DFT results

| crystal | system | theory | remark | initial-state ΔBE(O 1s) vs. the O mean in the defect-free film [eV] | ΔE_B(O 1s, initial state) with respect to the same site in the defect-free cell [eV] |
|---|---|---|---|---|---|
| amorphous InGaZnO4 | O atom (bonded to 3 In and 1 Ga; 3.69 Å from the defect) at interstitial H (charge +1; as a hydroxyl; nearest metals Zn at 2.4 Å, Zn at 2.5 Å, Zn at 2.6 Å, In at 2.7 Å and Zn at 2.9 Å) | r²SCAN | not checked against measurements; a learned potential made the glass; includes a lasting rearrangement of the glass; without the cell's charged background, about 0.2 eV higher per unit of positive charge; with the core hole its sign may differ | -0.18 | 0.03 |